DFT results

Al2B4N3Sb3 (space group Amm2) was studied in rev-vdW-DF2 (remark: doubtful: it relaxed to a cell whose proportions differ from the given one's by over 8%), where its density of states within about 0.4 eV of the Fermi level equals 0.240 states/eV per atom. A-site-ordered spinel CuInCr$_4$S$_8$ was studied in GGA-PBE (remark: doubtful), where its density of states within about 0.4 eV of the Fermi level equals 0.091 states/eV per atom and its spin polarisation near the Fermi level equals 45.89 %. Within r²SCAN, CeC3O6H3 (space group R3m) is found to have a density of states within about 0.4 eV of the Fermi level of 0.221 states/eV per atom, a spin polarisation near the Fermi level of 100 % and a largest spin moment on one atom of 0.963 μB. Within LDA, BaPb3 (space group R-3m) (-2% uniaxial strain along [0001]) is found to have a density of states within about 0.4 eV of the Fermi level of 0.476 states/eV per atom, an energy relative to the unstrained cell of 2.814 meV/atom and a uniaxial stress, positive in tension of -1.390 GPa. Zr$_2$TiSnTe$_8$ (space group #10) was studied in WC, where its density of states within about 0.4 eV of the Fermi level equals 0.432 states/eV per atom. Within GGA-PBE, RuCoNi$_2$Si$_8$ (space group #10) (ε$_{biax}$ = -1% in the (001) plane) is found to have a density of states within about 0.4 eV of the Fermi level of 0.251 states/eV per atom. Ta$_2$VC$_3$ (space group #15) was studied in LDA, where its density of states within about 0.4 eV of the Fermi level equals 0.444 states/eV per atom. Within GGA-PBE, γ-Fe2SiO4 (space group Fd-3m) (-3% biaxial strain in the (001) plane) is found to have a density of states within about 0.4 eV of the Fermi level of 0.415 states/eV per atom, a spin polarisation near the Fermi level of -98.74 %, a largest spin moment on one atom of 3.572 μB and a mean in-plane stress, positive in tension of -10.94 GPa. Experimentally, unstrained Fe2SiO4 (fayalite, Pnma) has an ordered moment of 4 μB (for Fe, 10 K, M2 site, neutron diffraction). Within r2SCAN+SOC, Th$_2$AlH$_4$ (space group #140) is found to have a density of states within about 0.4 eV of the Fermi level of 0.248 states/eV per atom. Hf$_3$CN$_2$ (space group #182) was studied in GGA-PBE, where its density of states within about 0.4 eV of the Fermi level equals 0.273 states/eV per atom. Within GGA-PBEsol, B2 CoFe (space group #221) (remark: doubtful: the cells may differ in a second way, such as a distortion that only some of them made, so their differences needn't come from the stated change) is found to have a density of states within about 0.4 eV of the Fermi level of 0.716 states/eV per atom, a spin polarisation near the Fermi level of -56.66 % and a largest spin moment on one atom of 2.758 μB. In the lab, it shows an ordered moment of 2.9 μB (for Fe). Within LDA, Fe9CoPd2 (space group P4/mmm) (-0.75% biaxial strain in the (001) plane) is found to have a density of states within about 0.4 eV of the Fermi level of 1.064 states/eV per atom, a spin polarisation near the Fermi level of -28.00 % and a largest spin moment on one atom of 2.702 μB. Within GGA-PBE, Sn$_3$ZrPtS$_7$ (space group #107) is found to have a density of states within about 0.4 eV of the Fermi level of 0.226 states/eV per atom. Sn2Cu5Te7 (space group C2) (-3% uniaxial strain along [001], other dimensions held) was studied in GGA-PBEsol, where its density of states within about 0.4 eV of the Fermi level equals 0.253 states/eV per atom, its energy relative to the unstrained cell equals 6.087 meV/atom and its uniaxial stress, positive in tension equals -2.464 GPa. Within GGA-PBEsol, Be12Ta (space group I4/mmm) is found to have a density of states within about 0.4 eV of the Fermi level of 0.184 states/eV per atom. diruthenium phosphide (Ru$_2$P) (space group #62) (ε$_{biax}$ = -1% in the (001) plane) was studied in GGA-PBEsol, where its density of states within about 0.4 eV of the Fermi level equals 0.866 states/eV per atom, its energy relative to the unstrained cell equals 2.584 meV/atom and its mean in-plane stress, positive in tension equals -3.558 GPa. Within GGA-PBE, Cu$_3$CdGe$_4$O$_8$ (space group #6) is found to have a density of states within about 0.4 eV of the Fermi level of 0.464 states/eV per atom. NbMoSe2S2 (space group P3m1) (P3m1 order with 40% unlike pairs) was studied in LDA, where its density of states within about 0.4 eV of the Fermi level equals 0.376 states/eV per atom. Within optB88-vdW, Pd$_2$TeSe$_3$ (space group #7) is found to have a density of states within about 0.4 eV of the Fermi level of 0.581 states/eV per atom. Within LDA, Zr$_3$WGe$_3$Si$_5$ (space group #3) (under +4.5% shear between [010] and [100]) is found to have a density of states within about 0.4 eV of the Fermi level of 0.292 states/eV per atom. ZrMo$_3$N$_4$ (space group #164) was studied in r²SCAN, where its density of states within about 0.4 eV of the Fermi level equals 0.387 states/eV per atom. Ta2WAl9 (space group Fmmm) was studied in r²SCAN, where its density of states within about 0.4 eV of the Fermi level equals 0.258 states/eV per atom. Within revTPSS, Nb4Al3C6 (space group P63/mmc) (on the lattice of Zr4Al3C6) is found to have a density of states within about 0.4 eV of the Fermi level of 0.249 states/eV per atom. Ge6SiC5 (space group Cm) (at 12 GPa) was studied in GGA-PBEsol, where its density of states within about 0.4 eV of the Fermi level equals 0.186 states/eV per atom. Within RPBE, Hf$_2$Ru$_5$N$_7$ (space group #12) is found to have a density of states within about 0.4 eV of the Fermi level of 0.484 states/eV per atom. Within GGA-PBE, TiRuSi (space group #62) (under +4.5% shear between [001] and [010]) is found to have a density of states within about 0.4 eV of the Fermi level of 0.619 states/eV per atom, an energy relative to the unstrained cell of 9.457 meV/atom and a shear stress of 4.517 GPa. HfTiN$_2$ (space group #5) (ε$_{biax}$ = +2.4% in the (001) plane, all other strains zero) was studied in r²SCAN, where its density of states within about 0.4 eV of the Fermi level equals 0.401 states/eV per atom. Within r²SCAN, Ti$_3$Ta$_2$Nb$_3$C$_4$ (space group #156) (ε$_{biax}$ = +1.2% in the (0001) plane) is found to have a density of states within about 0.4 eV of the Fermi level of 0.657 states/eV per atom, an energy relative to the unstrained cell of 5.896 meV/atom and a mean in-plane stress, positive in tension of 5.566 GPa. BaScIr$_6$Si$_4$ (space group #191) (P = 6 GPa) was studied in GGA-PBEsol (remark: doubtful), where its density of states within about 0.4 eV of the Fermi level equals 0.330 states/eV per atom. Hf$_3$Nb$_3$CrN$_7$ (space group #8) (ε$_{biax}$ = +0.75% in the (010) plane) was studied in LDA, where its density of states within about 0.4 eV of the Fermi level equals 0.346 states/eV per atom, its energy relative to the unstrained cell equals 1.857 meV/atom and its mean in-plane stress, positive in tension equals 3.889 GPa. NaFeMnO$_4$ (space group #74) was studied in GGA-PBEsol, where its density of states within about 0.4 eV of the Fermi level equals 0.345 states/eV per atom, its spin polarisation near the Fermi level equals -9.62 % and its largest spin moment on one atom equals 3.831 μB. Within GGA-PBE, NbWV2Se8 (space group P3m1) (at 6 GPa) is found to have a density of states within about 0.4 eV of the Fermi level of 0.487 states/eV per atom, a spin polarisation near the Fermi level of -10.42 % and a largest spin moment on one atom of 0.607 μB.